Simulation summary

Q: What does DFT (r2SCAN) give for Zr6CP2 (space group No. 12)?
A: The average volume of zirconium atoms by Bader partitioning is 17.3 Å3, the average volume of carbon atoms by Bader partitioning is 14.6 Å3 and the average volume of phosphorus atoms by Bader partitioning is 22.7 Å3.

Task: estimate the r2SCAN+rVV10 result for Ca7Bi3O2 (space group No. 65).
Answer: average volume of calcium atoms by Bader partitioning 14.9 Å3, average volume of bismuth atoms by Bader partitioning 52.3 Å3 and average volume of oxygen atoms by Bader partitioning 16.5 Å3

Q: What does DFT (r2SCAN) give for Cm(OH)2Cl (space group No. 11)?
A: The average QTAIM atomic volume of Cm is 16.9 Å3, the average volume of oxygen atoms by Bader partitioning is 13.1 Å3, the average volume of hydrogen atoms by Bader partitioning is 2.5 Å3 and the average volume of chlorine atoms by Bader partitioning is 27.0 Å3.

Q: What does DFT (r2SCAN) give for LiUN2 (space group I41/amd)?
A: The average volume of lithium atoms by Bader partitioning is 3.6 Å3, the average volume of uranium atoms by Bader partitioning is 16.5 Å3 and the average volume of nitrogen atoms by Bader partitioning is 16.7 Å3.